Simulation summary

1. YGaAlN3 (P3m1): PET-MAD-S 1.6+D3(BJ) (machine-learned potential) lowest optical-branch frequency at the BZ center (negative for an imaginary mode) 103.2 1/cm
2. stannic sulfide (SnS2) (Fd-3m): DFT (PBEsol) lowest optical-branch frequency at the BZ center (negative for an imaginary mode) 56.46 1/cm
3. tetragonal IrV, +1.5% biaxial (001) strain at constant perpendicular cell length: PET-OMat-S (machine-learned potential) lowest optical-branch frequency at the BZ center (negative for an imaginary mode) 144.4 1/cm
4. delta′-niobium(III) nitride (P63/mmc): PET-OMAD-S (machine-learned potential) lowest optical-branch frequency at the BZ center (negative for an imaginary mode) 182.5 1/cm
5. GeSi5 (Imm2), external pressure of 2 GPa: DFT (PBEsol) lowest optical-branch frequency at the BZ center (negative for an imaginary mode) 108.4 1/cm
6. RbN2 (I4/mmm), +0.75% equibiaxial strain in (100): DFT (LDA) lowest optical-branch frequency at the BZ center (negative for an imaginary mode) 194.8 1/cm
7. Sn2Ag5Pd (Pmm2): MACE-MPA-0 (machine-learned potential) lowest optical-branch frequency at the BZ center (negative for an imaginary mode) 39.42 1/cm
8. Sb2TaNbS8, 2D form: PET-OMAD-S (machine-learned potential) lowest optical-branch frequency at the BZ center (negative for an imaginary mode) 25.94 1/cm